C on the O site (C_O) in alpha-Al2O3 (q = -2, point group C1) was studied in PBEsol at r2SCAN's lattice, where its ⟨d(C–Al)⟩ over 3 Al neighbors of the defect C equals 1.903 angstrom.